With r2SCAN molecular dynamics, we obtain for the recoil ejection of Al from the surface of initially bare Al(100), then modified (added F: 12.6 per nm²) (kick along the outward normal to the Al atom, which has 6 Al-F and 2 Al-Al bonds to the surface and lies 1.16 Å below the highest atom, 1.27 nm² cell at 0 K, one trajectory after a recoil of 13.11 eV) a normal kinetic energy of the Al atom at 5.74 fs of 10.43 eV, a normal kinetic energy of the Al atom at 12.86 fs of 5.57 eV, a normal kinetic energy of the Al atom at 20.32 fs of 4.56 eV, a normal kinetic energy of the Al atom at 30.25 fs of 3.70 eV, a normal kinetic energy of the Al atom at 40.91 fs of 3.41 eV and a normal kinetic energy of the Al atom at 50.21 fs of 3.07 eV.